Simulation summary

(101̄4) MgCl₂, ligand transfer Cl* + H(Me2amd) → Me2amd* + HCl (Me2amd = N,N'-dimethylacetamidinate), which hands Me2amd to a top Mg atom (originally bonded to 5 Cl), A = 1.56 nm² per surface cell
functional: r2SCAN+rVV10
remark: the product has a lower form
length of the new N-Mg bond in the product: 2.04 Å